A surface Cu atom (bonded to 9 Cu, and to C of the adsorbate; 0.2 Å above the adsorbate-free surface's top heavy atom; one of 2 alike) beside intact adsorbed RuCpEt(CO)2 on bare (111)-oriented copper surface (coverage 1.14 per nm²) was studied in PBEsol ΔSCF on r²SCAN+rVV10 geometries (remark: its lab check passed, but had no case like this), where its binding energy of the Cu 2p3/2 photoemission line (zero at the Fermi level, calibrated using one measured line) equals 933.24 eV and its Cu 2p3/2 relative binding energy (substrate line set to zero) equals 0.42 eV.